Task: estimate the r²SCAN+rVV10 result for Ba7B4Se13 [#15].
Answer: electron effective mass 2.70 m0

Task: estimate the r2SCAN meta-GGA result for Co3InSn5 [P6/mmm].
Answer: imaginary dielectric function ε_2 (interband only) at 0.5 eV 101, imaginary dielectric function ε_2 (interband only) at 0.75 eV 56, imaginary dielectric function ε_2 (interband only) at 1 eV 45, imaginary dielectric function ε_2 (interband only) at 1.25 eV 41, imaginary dielectric function ε_2 (interband only) at 1.5 eV 38 and imaginary dielectric function ε_2 (interband only) at 2 eV 29

Task: estimate the r²SCAN+rVV10 result for Ba2MgNpS5 [#36].
Answer: modulus of the Np atomic spin moment with SO coupling 2.74 μB

Task: estimate the r2SCAN meta-GGA result for VRuB3 [#63] (remark: metallic, and in good metals electrons carry most of the heat).
Answer: bulk/shear modulus ratio 1.76, longitudinal speed of sound 8.68 km s⁻¹, transverse sound velocity 4.93 km s⁻¹, average sound velocity 5.49 km s⁻¹, Θ_D 797 K and κ_ph,min 2.5 W/mK

Task: estimate the r²SCAN+U result for KCaPuBr6 [#163].
Answer: magnetic moment per atom 0.56 Bohr magnetons per atom

Q: What does r2SCAN meta-GGA give for CaIrO3 [#167]?
A: The imaginary dielectric function ε_2 (interband only) at 3 eV is 7.2 and the imaginary dielectric function ε_2 (interband only) at 5 eV is 3.3.

Task: estimate the r²SCAN+rVV10 result for K(H2SeO3)(HSeO3) [#14].
Answer: H–O nearest-neighbor distance 1.00 Å, Se–O nearest-neighbor distance 1.65 Å and K–O nearest-neighbor distance 2.69 Å

Task: estimate the r2SCAN meta-GGA result for CoPd2Ag [#123].
Answer: Co–Pd nearest-neighbor distance 2.59 Å and d_NN(Ag–Ag) 2.80 Å

Q: What does HSE06 hybrid DFT give for PrSc(BO3)2 [R-3] (remark: 4f levels left out)?
A: The calculated VBM–CBM gap is 6.42 eV.

Q: What does r2SCAN meta-GGA give for YAgO2 [R-3m]?
A: The bulk/shear modulus ratio is 3.74, the longitudinal speed of sound is 5.22 km s⁻¹, the transverse sound velocity is 2.32 km s⁻¹, the average sound velocity is 2.62 km s⁻¹, the Θ_D is 306 K and the κ_ph,min is 0.85 W/mK.

Q: What does r2SCAN meta-GGA give for La3Si2 [#71]?
A: The plasma frequency is 2.63 eV, the root-mean-square Fermi velocity is 3.26 ×10⁵ m/s, the ρ_0λ product is 25.7 ×10⁻¹⁶ Ω m², the ω_p,min is 2.04 eV, the highest plasma frequency ω_p in any direction is 3.03 eV and the best-axis ρλ is 19.7 ×10⁻¹⁶ Ω m².

Q: What does r²SCAN+U give for RaV2(P2O7)2 [P-1]?
A: The zz component of the Ra electric-field-gradient tensor in its principal axis system is 32.7 ×10²¹ V/m², the η_Q(Ra) is 0.65, the zz component of the V electric-field-gradient tensor in its principal axis system is -8.33 ×10²¹ V/m², the η_Q(V) is 0.21, the magnitude of C_Q(V) is 10.5 MHz and the V NQR frequency ν_NQR (highest line) is 2.23 MHz.

Q: What does HSE06 hybrid DFT give for orthorhombic TiNiSi [#62]?
A: The calculated VBM–CBM gap is 0.00 eV.

Task: estimate the r²SCAN+rVV10 result for Ag3SiSe4 [#121].
Answer: calculated VBM–CBM gap 0.00 eV

Q: What does r2SCAN meta-GGA give for TlAg2CaF8 [#10]?
A: The magnitude of C_Q(Ca) is 1.13 MHz and the Ca NQR frequency ν_NQR (highest line) is 0.234 MHz.

Task: estimate the r2SCAN meta-GGA result for Ca4Cu3Al [Pmm2].
Answer: resistivity–mean free path product along the worst axis 27.1 ×10⁻¹⁶ Ω m²

Q: What does r2SCAN meta-GGA give for RbNa2B6O10Cl [#19]?
A: The B–O nearest-neighbor distance is 1.35 Å, the Na–O nearest-neighbor distance is 2.28 Å, the Na–Cl nearest-neighbor distance is 2.73 Å and the Rb–O nearest-neighbor distance is 2.97 Å.

Q: What does r2SCAN meta-GGA give for Sc4GaGeN [#63]?
A: The imaginary dielectric function ε_2 (interband only) at 3 eV is 11 and the imaginary dielectric function ε_2 (interband only) at 5 eV is 8.6.

Q: What does r2SCAN meta-GGA give for Sc3Cu4Sn2 [#189]?
A: The lightness in the CIE L*a*b* color space is 76, the color coordinate a* is -1, the b* coordinate in CIELAB colour space is 4 and the C* (CIELAB color) is 4.

Q: What does r2SCAN meta-GGA give for Pt2AgB [#63]?
A: The imaginary dielectric function ε_2 (interband only) at 3 eV is 13 and the imaginary dielectric function ε_2 (interband only) at 5 eV is 5.5.

Task: estimate the r²SCAN+U result for CaMn2F10 [#5].
Answer: electron effective mass 1.70 m0

Q: What does r²SCAN+rVV10 give for C10H12N4O2SZn [#2]?
A: The electron effective mass is 6.40 m0.

Q: What does r²SCAN+rVV10 give for La4GePSe2 [#10]?
A: The imaginary dielectric function ε_2 (interband only) at 3 eV is 7.4 and the imaginary dielectric function ε_2 (interband only) at 5 eV is 7.5.

Q: What does r2SCAN meta-GGA give for Y3Pt8In [#160]?
A: The avg. Im ε_inter for λ from 800 to 2500 nm is 33.

Task: estimate the r²SCAN shifted to the HSE06 gap result for TlHgVO5 [#15].
Answer: refractive index (589 nm, nearly ⊥ bc plane) 2.15, index of refraction at 589 nm for light polarized 7° from the c-axis 2.28 and index of refraction for b-polarized light (589 nm) 2.39

Task: estimate the r2SCAN meta-GGA result for ScTiCoRu [#99].
Answer: Fermi-level DOS projected onto Sc 3d orbitals (per eV per Sc atom) 0.24, Fermi-level DOS projected onto Ti 3d orbitals (per eV per Ti atom) 0.28, Fermi-level DOS projected onto Co 3d orbitals (per eV per Co atom) 0.16 and Fermi-level DOS projected onto Ru 4d orbitals (per eV per Ru atom) 0.15

Task: estimate the r²SCAN+U result for Li3CuFe3O8 [#166].
Answer: cell volume per atom 9.6 Å3/atom

Task: estimate the r2SCAN meta-GGA result for Sc2TiGa9 [#123].
Answer: stiffness matrix element C11 153 GPa, stiffness matrix element C12 58.0 GPa, stiffness matrix element C13 55.7 GPa, stiffness matrix element C33 154 GPa, stiffness matrix element C44 29.0 GPa and stiffness matrix element C66 26.8 GPa

Task: estimate the HSE06 hybrid DFT result for EuMoH5 [P21/m].
Answer: calculated smallest direct band-gap energy E_g,dir 0.75 eV

Task: estimate the r²SCAN+rVV10 result for Ba4Pt [P2/m].
Answer: Ba 5p electron count per atom (filled states) 6.0, mean energy of the filled barium 5p states measured from the Fermi level -14.47 eV, Pt 5d electron count per atom (filled states) 9.5 and mean energy of the filled platinum 5d states measured from the Fermi level -3.18 eV

Task: estimate the r2SCAN meta-GGA result for Y8C4O3 [#12].
Answer: real relative permittivity (n² − k²) at 633 nm 3.3 and imaginary part of the relative permittivity at 633 nm 8.6

Task: estimate the HSE06 hybrid DFT result for TlHgBrF2 [#11].
Answer: calculated smallest direct band-gap energy E_g,dir 2.84 eV, calculated band gap in the presence of spin-orbit coupling 2.54 eV and calculated direct band gap with SOC 2.79 eV